According to DFT (r2SCAN), WNa$_4$O$_5$ (P$\bar{1}$) has a density ρ of 4.98 g/cm^3, an E$_{hull}$ (compound itself excluded from the hull) of -131 meV atom⁻¹ and a cohesive energy of 4.82 eV per atom.
At the DFT (r2SCAN) level, SnZrCu$_2$ (P6$_3$/mmc) shows a density ρ of 8.31 g/cm^3, an E$_{hull}$ (compound itself excluded from the hull) of 15 meV atom⁻¹, a cohesive energy of 4.49 eV per atom and a D(E$_F$) of 0.17 per eV per atom.
At the DFT (r2SCAN) level, FeCu$_3$Se$_4$ (P$\bar{4}$3m) shows a V/N of 21.1 A^3/atom.
At the r2SCAN+rVV10 level, a Ga$_3$CuLa$_2$Ba$_2$(001) slab (Pmm2) shows a γ$_{surf}$ of 0.36 J/m2.
According to PySCF (B3LYP, small basis), N,N-dimethylgermanamine (100 °C) has a ΔE$_r$ on the oxide surface of -0.41 eV, a log10 of the exposure required for full coverage of the hole, in Pa·s of 5.62 and a log10(coated area/total area) for the slower surface of -9.63.
According to an optimally tuned hybrid (PBE-based), K2CdGeO4 (I-4) has a tuned amount of Fock exchange in the short range of 27.8 % and a position variance ⟨r²⟩ − ⟨r⟩² of the tuning Wannier function of 1.04 Å².
At the DFT-PBE level, RhLaAs (I4$_1$md) shows a total magnetic moment per atom of 0.00 μB per atom.
According to RPBE, a Fe$_2$PrP$_2$(001) slab (I4/mmm) has a RPBE molecular adsorption energy of N$_2$ of -0.17 eV.